Calculated properties

| Compound | Case | Method | Remark | Result |
|---|---|---|---|---|
| Ir self-diffusion along the coincidence interface of Ir(111) with O-terminated α-quartz SiO2(0001) | matched at 13:4 surface cells, rotated by 13.9°, SiO2 strained by -0.4% and -0.4% | r²SCAN | this method missed its lab check; an idealized interface; metastable, as the host can rebuild around the defect | V_Ir migration barrier along [-101] 2.15 eV; V_Ir migration barrier along [1-21] 2.15 eV; self-interstitial migration barrier along [-101] (Ir) 2.05 eV; self-interstitial migration barrier along [1-21] (Ir) 2.05 eV |
| Ir self-diffusion along the coincidence interface of Ir(111) with Ti-terminated TiN(111) | 16:13 surface unit cells, twist angle 13.9°, in-plane strain in TiN of 0.8% and 0.8% | RPBE | the same calculation in r2SCAN missed its lab check; an idealized interface; metastable, as the host can rebuild around the defect | V_Ir migration barrier along [-101] 2.16 eV; V_Ir migration barrier along [1-21] 2.16 eV |